{"formula": "amorphous InGaZnO4 (cooled at 3 K/ps)", "case": "O atom (bonded to 1 In and 2 Zn; 3.78 Å from the defect) at interstitial H (charge -1; as a hydroxyl; nearest metals Ga at 2.4 Å, In at 2.7 Å, Ga at 2.7 Å, In at 2.9 Å and Ga at 3.2 Å)", "xc": "LAK on r²SCAN geometries", "remark": "such values missed their lab check; a learned potential made the glass; it may ionize in a larger cell; metals trap two of the electrons, and in HSE06 such forms are almost never as stable as charge +1", "¹⁷O QCC (C_Q) [MHz]": 4.29}